Simulation summary

Task: estimate the HSE06 result for Zr incorporated on the Ti sublattice (Zr_Ti) in TiAlN (I-4m2, no. 119) (1 in 10).
Answer: substitutional energy -0.1 eV

Task: estimate the LDA result for an isolated sheet of ordered GaTe₀.₅S₀.₅ (P6₃mc, no. 186) (4 layers) (remark: doubtful).
Answer: EA 4.1 eV

Task: estimate the HSE06 result for a (1 0 1) slab of LuAgTe₂ (P-42₁m, no. 113) (7.7 Å film).
Answer: IP 5.7 eV

Task: estimate the BLYP result for a (1 0 0) slab of Pd₆CuAl₂ (Fmmm, no. 69) (4.0 Å film).
Answer: work function 4.6 eV

Task: estimate the SCAN result for AuAlS2 (R-3m).
Answer: reciprocal of the direction-averaged inverse hole effective mass 0.623 m_0

Q: What does r2SCAN give for the (010) surface of Sr3Al2Si2 (Immm) (11.9 Å film)?
A: The average distance from each atom to its closest neighbor is 2.836 Å, the slab thickness between the outermost nuclei is 10.09 Å and the shortest interatomic distance is 2.475 Å.

Task: estimate the optPBE-vdW result for Y incorporated on the Zr sublattice (Y_Zr) in ScZrAuZn (P4mm, no. 99) (1 in 8).
Answer: density of states within about 0.4 eV of the Fermi energy 0.873 states/eV per atom

Q: What does vdW-DF give for a (0 0 1) slab of FeGeO₃ clinopyroxene (10.0 Å film)?
A: The largest single-site spin moment (m_max) is 3.608 μB.

Q: What does r²SCAN+SOC give for Rh₂CuAl₈ (C2/m, no. 12)?
A: The average volume per atom is 15 Å³ per atom.

Task: estimate the HSE06 result for a (0 0 1) slab of TiCoP (Pnma, no. 62) (13.5 Å film).
Answer: calculated bandgap 0.0 eV

Task: estimate the GW (G₀W₀@r²SCAN) result for Ge incorporated on the Bi sublattice (Ge_Bi) in Mg₂BiPO₆ (Cmcm, no. 63) (1 in 4).
Answer: calculated widest DOS gap near the Fermi level E_F 3.385 eV and calculated energy separation between the highest filled and lowest empty states 3.385 eV

Q: What does optB88-vdW give for Ga incorporated on the Zn sublattice (Ga_Zn) in ZnIn₂Se₄ (I4₁/amd, no. 141) (1 in 4) (remark: doubtful: it includes the strain energy of another functional's geometry)?
A: The substitutional energy is 0.5 eV.

Q: What does HSE06 give for Nb substituting for Zr in Zr3InC (Pm-3m) (8.33% Nb) (remark: doubtful: the cells may differ in a second way, such as a distortion that only some of them made, so their differences needn't come from the stated change)?
A: The density of states within about 0.4 eV of the Fermi energy is 0.418 states/eV per atom.

Q: What does MACE-MPA-0 (machine-learned potential) give for Co5Pt2 (C2/m)?
A: The minimum optical phonon frequency ω_min at the Γ point (imaginary modes negative) is 96.52 1/cm.

Task: estimate the LDA result for a (1 1 0) slab of SnAu (Pm-3m, no. 221) (14.8 Å film).
Answer: calculated bandgap 0.0 eV
Experimentally, bulk SnAu (B8_1, P63/mmc) has a band gap of 0 eV (a metal, no gap).

Q: What does HSEsol give for Ti₆VSb₂ (P-62m, no. 189)?
A: The density of states within about 0.4 eV of the Fermi energy is 0.699 states/eV per atom.

Q: What does r2SCAN give for a (1 1 0) slab of YSc₄ (I4/mmm, no. 139) (7.0 Å film)?
A: The surface energy per unit area is 1.2 J/m².

Task: estimate the HSE06 result for a (1 0 1) slab of Ca₄PtAu (P4/mmm, no. 123) (4.0 Å film) (remark: doubtful: it includes the strain energy of another functional's geometry).
Answer: surface energy per unit area 0.5 J/m²

Task: estimate the PBEsol result for Cd incorporated on the Zn sublattice (Cd_Zn) (site 3 of 3) in Sr₂Pd₄Zn₅ (Fmmm, no. 69) (1 in 15).
Answer: density of states within about 0.4 eV of the Fermi energy 0.360 states/eV per atom

Q: What does HSE06 give for a (11-20) slab of Cr₂TaNbC₄ (R-3m, no. 166) (4.6 Å film)?
A: The calculated bandgap is 0.0 eV.

Q: What does HSE06 give for a neutral S vacancy (site 2 of 4) in a sheet of ScPS4 (36-atom cell) (remark: doubtful)?
A: The EA is 4.2 eV.

Q: What does LDA give for a (0 0 1) slab of Pb₂O₃ (P2₁/c, no. 14) (14.4 Å film)?
A: The IP is 5.9 eV.

Q: What does HSE06 give for Sb incorporated on the W sublattice (Sb_W) in WAlO₄ (C2/m, no. 12) (1 in 6) (remark: doubtful: it includes the strain energy of another functional's geometry)?
A: The substitutional energy is 3.1 eV.

Task: estimate the PBEsol result for a (0 0 1) slab of LaZrCu (Cmcm, no. 63) (4.9 Å film).
Answer: surface energy per unit area 1.2 J/m²

Task: estimate the r2SCAN result for In₅AlAs₂P₄ (P1, no. 1).
Answer: average volume per atom 26 Å³ per atom

Task: estimate the PET-MAD-S 1.6 (machine-learned potential) result for Sr2RhGa6 (P-3m1).
Answer: C11 49.07 GPa, C12 54.80 GPa, C13 47.56 GPa, C33 95.97 GPa and C44 28.50 GPa

Q: What does r²SCAN+SOC give for Sb incorporated on the Ge sublattice (Sb_Ge) (next to 4 Sn) in SnGe₂ (I-4m2, no. 119) (1 in 20)?
A: The density of states within about 0.4 eV of the Fermi energy is 0.157 states/eV per atom.

Task: estimate the r²SCAN+D3(BJ) result for Ge incorporated on the Ti sublattice (Ge_Ti) in 1T-TiTe₂ (P-3m1, no. 164) (1 in 9).
Answer: a-axis length 3.823 Å, unit-cell edge length c 6.487 Å, doped-site bond distance d_avg, averaged over the 6 nearest neighbours 2.826 Å and volumetric strain based on volume per atom 1.302 %

Q: What does HISS give for a (110)-oriented film of PtZnIn (about 11 Å thick, with Sn for the outermost In)?
A: The density of states within about 0.2 eV of the Fermi energy is 0.333 states/eV per atom.

Task: estimate the HSE06 result for a sheet of SnSe2.
Answer: IP 6.6 eV

Task: estimate the r²SCAN+D3(BJ) result for an isolated sheet of BaSbSe₂F (P2₁/c, no. 14) (2 layers).
Answer: electron band mass 0.28 m_0

Task: estimate the HLE17 result for an isolated sheet of Sb₆STe₈ (remark: doubtful).
Answer: IP 6.6 eV